First-principles data

amorphous phase of In-Ga-Zn-O with 5:1:6 cation stoichiometry, Zn atom (bonded to 5 O at 1.96 to 2.40 Å), defect-free, quenched sample 1 by r2SCAN with semicore states (remark: such values missed their lab check; a learned potential made the glass) -> ⁶⁷Zn quadrupole coupling constant (C_Q) -17.5 MHz
(111)-oriented TiN with O on every N site of the next growth layer and H attached to one of every three such O atoms, N atom (in a molecule with no bond to the surface; bonded to H and 3 C; donating an H bond to O) of intact adsorbed NMe3, coverage 1.08 per nm² by RPBE ΔSCF on r2SCAN+rVV10 geometries (remark: its lab check passed, but had no case like this; an idealized termination; the hole is probably overscreened in this small cell; a charge-transfer final state, so the main line may lie higher) -> N 1s core-electron binding energy (CEBE) from E_F on a scale anchored to one measured line 402.62 eV, N 1s relative binding energy (substrate line set to zero) 5.40 eV
InGaZnO4 (amorphous, quench rate = 270 K/ps), In atom (neighbours O at 2.12, 2.21, 2.22, 2.23, 2.24 and 2.28 Å; nearest metal Ga at 2.92 Å; 3.62 Å from the defect) at interstitial H (charge 0; as H on metal; nearest metals Zn at 1.7 Å, In at 2.1 Å, Ga at 2.7 Å, Zn at 2.8 Å and Ga at 3.0 Å) by LAK on r2SCAN geometries (remark: a learned potential made the glass; the structure isn't a minimum in HSE06; this form is never the stable one in HSE06) -> s-channel spin population in the atom's projector augmented-wave sphere -0.001 electrons, p-electron spin moment of the atom within its PAW sphere -0.002 electrons, d contribution to the atomic spin moment inside the PAW sphere 0.000 electrons
amorphous In-Ga oxide (In:Ga = 1:1), In atom (bonded to 5 O at 2.06 to 2.29 Å), defect-free, quenched sample 4 by HSE06 on r2SCAN geometries (remark: such values missed their lab check, which had only other elements; a learned potential made the glass) -> quadrupole coupling constant C_Q of ¹¹⁵In -256 MHz
single S_Rh defect on a site 4.5 Å under the stepped (211) surface of Rh by r2SCAN+rVV10 on rescaled rev-vdW-DF2 geometries (remark: the same calculation in rev-vdW-DF2 missed its lab check on pure metals; the slab may have a lower magnetic state; run without spin, though it may be magnetic) -> formation energy of substitutional S on the Rh site relative to H2S(g) − H2(g) and Rh(s) 1.25 eV
bare W(110), reaction [C2H5O]* + Hf(MeCp)2Me(OMe) → Me* + [C2H5O]Hf(MeCp)2(OMe) (Hf(MeCp)2Me(OMe) = methoxo(methyl)bis(methylcyclopentadienyl)hafnium) at a full inhibitor layer of ethanol (bound by EtOH → C2H5O* + ½ H2; 6.7 per nm²), less one molecule per cell,, 1.48 nm² cell by optB88-vdW//r2SCAN+rVV10 (remark: not checked against measurements; the reference layer relaxed to a lower form) -> reaction energy from the separated reactants to the adsorbed products -0.83 eV, reaction energy from the separated reactants to the separated products 0.00 eV
the reaction H2* + F* → HF* + H* on Mo(111) by harmonic transition-state theory on RPBE//rev-vdW-DF2 (remark: only an estimate, as no saddle converged) -> log10 of the forward rate coefficient in s⁻¹ per surface site at 200 °C, for unit coverages of the reactants 5.7, log10 of the forward rate coefficient in s⁻¹ per surface site at 300 °C, for unit coverages of the reactants 7.0, log10 of the forward rate coefficient in s⁻¹ per surface site at 400 °C, for unit coverages of the reactants 7.9, log10 of the backward rate constant in site⁻¹ s⁻¹ at 300 °C and unit coverages 12.8
Si–O bond-breaking reaction between H2O and the organosilicate low-k model compound Si(CH3)2(OH)-OSiH3 in the aqueous phase, 3 further explicit waters, in pure water, associative path by r2SCAN-D4/SMD//B3LYP-D4 (remark: this method missed its lab check) -> Gibbs free energy of activation ΔG‡ at 25 °C for the greatest climb from the reactants or any previously reached minimum 114.7 kJ/mol, log10 of the per-bond transition state theory rate in s⁻¹ at 25 °C in pure H2O -7.3
missing oxygen atom in amorphous In-Ga-Zn oxide with In, Ga and Zn in the atomic ratio 1:4:1, mean over samples, Fermi level at the conduction band minimum, against ½O2 by r2SCAN (remark: a learned potential made the glass; not checked against measurements) -> E_form (q = +2, most stable site) 2.59 eV, E_form (q = 0, most stable site) 2.83 eV
(2×2)-O_hcp/Ru(0001) at θ_O = 0.25, C atom (in C14H17Ru; bonded to 2 H and 2 C; one of 2 alike) of the adsorbed product of the step Ru(EtCp)2 → C14H17Ru* + H* (Ru(EtCp)2 dissociates at a C-H bond of an ethyl's CH3), coverage 0.99 per nm² by r2SCAN ΔSCF on r2SCAN+rVV10 geometries (remark: its lab check passed, but had no case like this; the product may have lower forms) -> C 1s core-electron binding energy (CEBE) from E_F on a scale anchored to one measured line 284.75 eV
a-TiO2 with a surface OH coverage of 4.1 per nm², H2O adsorbed on a full inhibitor layer of (dimethylamino)trimethylsilane (bound by SiMe3(NMe2) + H* → SiC3H9* + C2H7N; 3.4 per nm²), 1.46 nm² cell, gas at 10 Pa by transition-state theory on optB88-vdW//r2SCAN+rVV10 (remark: r2SCAN+rVV10 missed its lab check on layers' densities and losses; one patch of a glass that a learned potential made) -> base-10 logarithm of the equilibrium fractional coverage of the intact adsorbate at 250 °C, without reactions -7.1
Cu (Fm-3m), (111) cleavage through a layer of substitutional As on Cu sites, 4.52 As per nm² or 1 per 4 primitive cells of the plane, neutral cell, cut between atomic planes 2.06 Å apart by r2SCAN+rVV10 on r2SCAN geometries (remark: not checked against measurements) -> energy per unit cross-sectional area to cleave into two relaxed surfaces 2.81 J m-2
BAs (F-43m), antiphase boundary with (110) as its boundary plane, after sliding sideways from the ideal structure, with 2×10²⁰ free electrons per cm³ by r2SCAN (remark: not checked against measurements) -> fault energy per unit area 289 mJ/m²
the gas-phase dissociation IrOBr4 → IrBr4 + O by CCSD(T)//ωB97X-D3(BJ) (remark: not checked against measurements; some of this molecule's thresholds have a large triples correction; a ground state's spin is unsure) -> bond cleavage energy at 0 K 3.17 eV
4H-SiC (P6_3mc), Si-site Cd (Cd_Si), on the 2b site with 4 C neighbours at a mean 1.89 Å by r2SCAN (remark: the spin is unsure; this charge state isn't settled) -> μ_Cd in the PAW sphere at defect charge state q = +1 0.21 μB
surface reaction MoF2* + H* → MoF* + HF* on the Si-terminated (112) surface of tetragonal MoSi2 by RPBE//rev-vdW-DF2 (remark: the surface itself rearranges) -> activation barrier from reactants adsorbed at infinite separation 0.37 eV
an extra Li atom in amorphous ZrO2, Fermi level at mid-gap by PBEsol on r2SCAN geometries (remark: not checked against measurements; a learned potential made the glass) -> equilibrium charge state 1 e
fluorine-covered α-cristobalite SiO2(101) at 4.9 F atoms/nm², etch step (*O)3SiF + CH3F(g) → (*O)2SiF2 + *OCH3 (CH3F breaking the Si-O back bond), 1.63 nm² cell by HSE06-D3(BJ)//r2SCAN+rVV10 with a ωB97M-V cluster correction (remark: not checked against measurements) -> adsorption energy E_ads before reaction (negative = exothermic) -0.25 eV, relative energy of the product (separated reactants = 0) 0.21 eV
Ge-doped m-ZrO2 (P21/c), 6.25 cat% Ge, stress-free, one quasi-random Zr30Ge2O64 cell by LDA -> mean static dielectric constant at fixed strain 19.4, smallest principal static relative permittivity, strain-clamped 16.2, intermediate principal static κ at fixed strain 19.9, largest principal static ε_r at constant strain 21.9
the reaction Ni(dmap)* → Ni* + dmap* on Ni/Si-terminated NiSi(111), dmap: 1-dimethylamino-2-propoxide by RPBE//rev-vdW-DF2 -> E_a from the adsorbed reactant 1.11 eV
bare, unpassivated (-111) surface of the monoclinic polymorph of HfO2, C atom (bonded to 2 H, N and C; one of 3 alike) of intact adsorbed Hf(NEtMe)4, coverage 0.76 per nm² by HSE06 ΔSCF on r2SCAN+rVV10 geometries (remark: not checked against measurements) -> shift in C 1s core binding energy relative to carbon attached to 2 H, N and another C in Hf(NMeEt)4 gas -0.35 eV
isolated W atom on free-standing monolayer 1H-MoS2 containing a tilt grain boundary of misorientation angle 21.8° made of 5- and 7-membered rings with S-S homoelemental bonds by r2SCAN+rVV10 (remark: not checked against measurements; the atom falls into the opening, which then holds it; leaving the opening costs more) -> penetration barrier through the sheet from the landing site 0.00 eV
an isolated pair of neutral Sc and Ni atoms, lowest electronic state found by scalar-relativistic r2SCAN -> energy of the HOMO with the atoms 0.2 Å apart -4.71 eV, energy of the HOMO with the atoms 0.25 Å apart -4.61 eV, energy of the HOMO with the atoms 0.3 Å apart -4.81 eV, energy of the HOMO with the atoms 0.35 Å apart -5.15 eV, energy of the HOMO with the atoms 0.4 Å apart -5.45 eV, energy of the HOMO with the atoms 0.45 Å apart -4.21 eV
alpha-GaN, Ga-site Bi (Bi_Ga), neutral, 1e20 defects/cm³, averaged over directions by HSE06 (partly with r2SCAN force constants) + T-matrix and Boltzmann transport (remark: the same calculation in r2SCAN missed its lab check) -> κ_L (300 K, defect mass perturbation only) 106 W m-1 K-1, lattice thermal conductivity at 300 K with defect scattering from force-constant changes only 98.1 W m-1 K-1